First-principles data

Calculations on the point defect Zn_As in zirconium lead arsenide Zr₅Pb₃As in P6₃/mcm, hexagonal (1/4 substitution) with DFT-r2SCAN yield a density of states within about 0.4 eV of the Fermi level of 0.536 states/eV per atom.
With DFT-PBEsol, we obtain for the neutral point defect v_Ru in intermetallic Nb₃MoRu₂ in P4/mmm, tetragonal (24-atom supercell) a density of states within about 0.4 eV of the Fermi level of 0.728 states/eV per atom.
With DFT-PBEsol, we obtain for Y substituting for Sc in ScCu5Sn2 in P4/mmm (1 in 4) a density of states within about 0.4 eV of the Fermi level of 0.327 states/eV per atom.
Calculations on cubic SnNb₃ with DFT-HSE06 yield a density of states within about 0.4 eV of the Fermi level of 0.955 states/eV per atom.
With WC, we obtain for intermetallic La₃Pd₂Au₃ in Cmcm, orthorhombic a density of states within about 0.4 eV of the Fermi level of 0.552 states/eV per atom.
Calculations on the neutral point defect Sn_Mg in intermetallic MgSn₅ in P6̄2m, hexagonal (36-atom supercell) with DFT-HSE06 (remark: doubtful) yield a density of states within about 0.4 eV of the Fermi level of 0.441 states/eV per atom.
Calculations on the point defect Sn_Al (next to 3 Ag, 6 Al and 3 Cu) in intermetallic Ag₂CuAl₄ in R3m, rhombohedral (1/16 substitution) with DFT-PBEsol yield a density of states within about 0.4 eV of the Fermi level of 0.338 states/eV per atom.
With DFT-HSE06, we obtain for Co substituting for Pt (site 1 of 3) in Y2Pt4Al3Sn in C222 (1 in 12) a density of states within about 0.4 eV of the Fermi level of 0.329 states/eV per atom.
With optB88-vdW, we obtain for Hf₄Se₇Te in P3m1, trigonal a density of states within about 0.4 eV of the Fermi level of 0.178 states/eV per atom.
With DFT-PBEsol, we obtain for the point defect Mo_Zr (site 4 of 4) in zirconium titanium nitride ZrTiN₂ in P4mm, tetragonal (Mo doping level: 25%) a density of states within about 0.4 eV of the Fermi level of 0.477 states/eV per atom.
With rev-vdW-DF2, we obtain for the neutral point defect v_Zn (site 3 of 3) in intermetallic Sr₄Zn₃Ga in Pmm2, orthorhombic (32-atom supercell) a density of states within about 0.4 eV of the Fermi level of 0.821 states/eV per atom.
Calculations on intermetallic CaPdIn₄ in Cmcm, orthorhombic with HSE03 yield a density of states within about 0.4 eV of the Fermi level of 0.323 states/eV per atom.
With PBEsol+D3(BJ), we obtain for the point defect Hg_Au in strontium gold gallium germanide Sr₂AuGa₄Ge₃ in P4̄m2, tetragonal (1/4 substitution) a density of states within about 0.4 eV of the Fermi level of 0.312 states/eV per atom.
With DFT-HSE06, we obtain for the neutral point defect v_Nb (3-fold site) in tantalum niobium carbide TaNbC₂ in P31m, trigonal (36-atom supercell) a density of states within about 0.4 eV of the Fermi level of 0.266 states/eV per atom.
With DFT-PBEsol, we obtain for SrCuAuSn2 in P1 a density of states within about 0.4 eV of the Fermi level of 0.381 states/eV per atom and an energy of mixing from SrCu2Sn2 and SrAu2Sn2 in the C2/m structure of 2.658 meV/atom.
Calculations on intermetallic Hf₆NiPd₅Ga₆ in P6̄, hexagonal (closely spaced dopants) with DFT-PBEsol yield a density of states within about 0.4 eV of the Fermi level of 0.432 states/eV per atom and an interaction energy of the pair (negative for attraction) of -0.066 eV.
Calculations on the indium gold antimonide InAu₂Sb in P4/mmm, tetragonal with WC yield a density of states within about 0.4 eV of the Fermi level of 0.399 states/eV per atom.
With PBEsol+D3(BJ), we obtain for the point defect Ga_Hg in HgGeSe in P3m1, trigonal (Ga doping level: 16.7%) a density of states within about 0.4 eV of the Fermi level of 0.290 states/eV per atom.
With DFT-HSE06, we obtain for the point defect Sn_As in La₂AsSe in I4₁/amd, tetragonal (1/8 substitution) a density of states within about 0.4 eV of the Fermi level of 0.303 states/eV per atom.
With DFT-HSE06, we obtain for Ti substituting for W (site 1 of 4) in Ta2W4CN5 in P3m1 (25% Ti) a density of states within about 0.4 eV of the Fermi level of 0.231 states/eV per atom.
Calculations on the point defect Zr_Hf (4-fold site) in hafnium palladium arsenide Hf₆PdAs₂ in P31m, trigonal (1/18 substitution) with rev-vdW-DF2 yield a density of states within about 0.4 eV of the Fermi level of 0.630 states/eV per atom.
Calculations on the point defect In_As in luzonite Cu₃AsS₄ (1/4 substitution) with GAM yield a density of states within about 0.4 eV of the Fermi level of 0.414 states/eV per atom.
With DFT-PBEsol, we obtain for the point defect In_Ir (site 2 of 2) in intermetallic Ti₆Ir₇Al₁₆ in Fm3̄m, cubic (1/7 substitution) a density of states within about 0.4 eV of the Fermi level of 0.358 states/eV per atom.
Calculations on a neutral Co vacancy (next to 1 Al and 7 Ga) in Co6Ga5Al in Cmmm (36-atom cell) with GAM yield a density of states within about 0.4 eV of the Fermi level of 0.553 states/eV per atom.
Calculations on intermetallic Y₃Zn₂Al₇ in C2/m, monoclinic with r2SCAN+SOC yield a density of states within about 0.4 eV of the Fermi level of 0.333 states/eV per atom.
Calculations on the neutral point defect Ge_Rh in yttrium rhodium germanide Y₃RhGe₃ in P1̄, triclinic (28-atom supercell) with DFT-HSE06 yield a density of states within about 0.4 eV of the Fermi level of 0.415 states/eV per atom.
With DFT-PBEsol, we obtain for the point defect Hf_Ta (site 2 of 3) in tantalum niobium nitride Ta₆NbN₇ in Pm, monoclinic (1/12 substitution) a density of states within about 0.4 eV of the Fermi level of 0.236 states/eV per atom.
With r2SCAN+rVV10, we obtain for the point defect Pb_Ga in D03 GaFe₃ (1/8 substitution) a density of states within about 0.4 eV of the Fermi level of 0.752 states/eV per atom, a spin polarisation near the Fermi level of -55.51 % and a largest spin moment on one atom of 2.734 μB.
With DFT-r2SCAN, we obtain for Au substituting for Ti in B2 TiCo in Pm-3m (1 in 16) a density of states within about 0.4 eV of the Fermi level of 0.545 states/eV per atom, a spin polarisation near the Fermi level of 62.52 %, a net spin moment of the cell of 12.49 μB and a largest spin moment on one atom of 1.399 μB.
Calculations on the yttrium hafnium nitride YHf₃N₄ in P6₃/mmc, hexagonal with r2SCAN-L yield a density of states within about 0.4 eV of the Fermi level of 0.287 states/eV per atom.
Calculations on the neutral point defect v_Cu (site 2 of 3) in intermetallic RhPd₄Cu₅ in P4/mmm, tetragonal (40-atom supercell) with DFT-PBEsol yield a density of states within about 0.4 eV of the Fermi level of 1.131 states/eV per atom, a spin polarisation near the Fermi level of -9.85 %, a net spin moment of the cell of 5.187 μB and a largest spin moment on one atom of 0.760 μB.
Calculations on intermetallic SrPt₃Ga₂ in P6/mmm, hexagonal with r2SCAN+SOC yield a density of states within about 0.4 eV of the Fermi level of 0.286 states/eV per atom.